HSE06 hybrid DFT gives the (010) orthorhombic Nb5Al surface [Cmmm] (20.4 Å thick) (remark: doubtful: it includes the strain energy of another functional's geometry) a surface energy of 2.64 J/m².
DFT (PBEsol) predicts that the (100) orthorhombic BaSrZnP2 surface [Cmc21] (4.2 Å thick) has a surface energy of 0.69 J/m².
N12-SX predicts that the (100) tetragonal BeAg2SnSe4 surface [I-4] (8.8 Å thick) (remark: doubtful: it includes the strain energy of another functional's geometry) has a surface energy of 0.54 J/m².
mBEEF gives the (11-20) surface of LaZnAsN [R3m] (5.9 Å film) (remark: doubtful: it includes the strain energy of another functional's geometry) a surface energy of 0.74 J/m².
BLYP gives the (11-20) surface of KNCO [R3m] (6.2 Å film) a surface energy of 0.20 J/m².
SCAN+rVV10 predicts that the (10-11) trigonal SrOs2O6 surface [P-31m] (10.2 Å thick) (remark: doubtful: it includes the strain energy of another functional's geometry) has a surface energy of 0.81 J/m².
DFT (PBEsol) gives the (110) orthorhombic Tl2Cu2GeTe4 surface [Fmm2] (4.1 Å thick) a surface energy of 0.31 J/m².
r2SCAN meta-GGA predicts that the (10-10) trigonal Y3AsS2 surface [P-3m1] (10.2 Å thick) has a surface energy of 1.23 J/m².
HSE06 hybrid DFT predicts that the (10-10) trigonal SrSn2Se3 surface [P-3m1] (14.8 Å thick) (remark: doubtful: it includes the strain energy of another functional's geometry) has a surface energy of 0.35 J/m².
HSE06 hybrid DFT gives the (11-20) trigonal HfZrCSb surface [P-3m1] (8.5 Å thick) (remark: doubtful: it includes the strain energy of another functional's geometry) a surface energy of 1.77 J/m².
HSE06 hybrid DFT predicts that the (11-20) surface of MgLaPt4Al2 [R-3m] (6.4 Å film) (remark: doubtful: it includes the strain energy of another functional's geometry) has a surface energy of 1.35 J/m².
r2SCAN meta-GGA predicts that the (11-20) trigonal Hf3ZrBi2As2 surface [P3m1] (7.8 Å thick) has a surface energy of 1.35 J/m².
MACE-MPA-0 (machine-learned potential) gives the (100) tetragonal SrPdAl3 surface [I4mm] (8.7 Å thick) a surface energy of 0.96 J/m².
DFT-LDA predicts that the (100) tetragonal SrCu2SiS4 surface [I-42m] (12.3 Å thick) (remark: doubtful: it includes the strain energy of another functional's geometry) has a surface energy of 0.71 J/m².
optB88-vdW predicts that the (10-10) surface of Nb2ZnAl3 [P63/mmc] (8.9 Å film) (remark: doubtful: it includes the strain energy of another functional's geometry) has a surface energy of 1.89 J/m².
PET-OMAD-S (machine-learned potential) gives the (100) tetragonal Ta4Pt surface [I4/m] (3.5 Å thick) a surface energy of 2.46 J/m².